Calculated properties

## Th₂Ag (#140)
r2SCAN results
ε′(633 nm): -21
Im(ε) at 633 nm: 28

## SrRuGa₃ (#12)
r2SCAN results
ε′(633 nm): 13
Im(ε) at 633 nm: 21

## Ti4AgGaC2 (P63/mmc)
r2SCAN results
ε′(633 nm): 3.7
Im(ε) at 633 nm: 14

## ZrTi₂Co (#63)
r2SCAN results
ε′(633 nm): 5.8
Im(ε) at 633 nm: 27

## WNiRh₂ (#59)
r2SCAN results
ε′(633 nm): 12
Im(ε) at 633 nm: 39

## Mg₃Pt₂Au (#123)
r2SCAN results
ε′(633 nm): -16
Im(ε) at 633 nm: 15

## ScFeCoP2 (I-4m2)
r2SCAN results
ε′(633 nm): 3.8
Im(ε) at 633 nm: 17

## MgZr2 (Cmcm)
r2SCAN results
ε′(633 nm): -3.5
Im(ε) at 633 nm: 21

## Ti₃TaC₂N₂ (#166)
r2SCAN results
ε′(633 nm): -2.1
Im(ε) at 633 nm: 5.5

## LaPd₄Cu₂ (#139)
r2SCAN results
ε′(633 nm): -0.34
Im(ε) at 633 nm: 19

## Nd₃InC (#221)
r2SCAN results
ε′(633 nm): 8.3
Im(ε) at 633 nm: 20

## BaAu₄As₂ (#12)
r2SCAN+rVV10 results
ε′(633 nm): 6.2
Im(ε) at 633 nm: 16

## AgGaTe2 (R3m)
r2SCAN+rVV10 results
ε′(633 nm): 6.8
Im(ε) at 633 nm: 3.7

## Y₆Pt₂In (#71)
r2SCAN results
ε′(633 nm): -4.1
Im(ε) at 633 nm: 16

## Ba₂AgZn₃Al₄ (#115)
r2SCAN results
ε′(633 nm): -2.0
Im(ε) at 633 nm: 20

## Sc4RhGa3 (P4/mmm)
r2SCAN results
ε′(633 nm): -0.80
Im(ε) at 633 nm: 23

## ZrTa₂AlC₂ (#194)
r2SCAN results
ε′(633 nm): 2.9
Im(ε) at 633 nm: 20

## Fr₂NaCdF₆ (#225)
r2SCAN results
ε′(633 nm): -0.30
Im(ε) at 633 nm: 3.8

## Mg₂Ir₂Al (#71)
r2SCAN results
ε′(633 nm): -1.7
Im(ε) at 633 nm: 22

## CaRuGa (#129)
r2SCAN results
ε′(633 nm): 6.9
Im(ε) at 633 nm: 14

## La₃Ni₈Al (#160)
r2SCAN results
ε′(633 nm): 2.5
Im(ε) at 633 nm: 25

## Ti₃Nb₂Si₄ (#14)
r2SCAN results
ε′(633 nm): -0.68
Im(ε) at 633 nm: 20

## Ca₂Ag₅Al₅ (#38)
r2SCAN results
ε′(633 nm): -2.9
Im(ε) at 633 nm: 26

## Ni₃Pt (#25)
r2SCAN results
ε′(633 nm): -16
Im(ε) at 633 nm: 22